Calculated properties

## F in place of Cu at a Σ5 symmetric tilt grain boundary in FCC Cu (boundary plane (310), tilt axis [001]), one F atom per 0.20 nm² of boundary, pulled along its normal at 0 K with the lateral lattice held, 40-site bicrystal 3.6 Å across at its narrowest with boundaries 12 Å apart, strain counted from the clean bicrystal's length
r2SCAN meta-GGA results
distance between the Cu-F neighbours that the load stretches most (at 0% strain): 2.12 Å
radius of the largest void, to the nearest nucleus (at 0% strain): 2.0 Å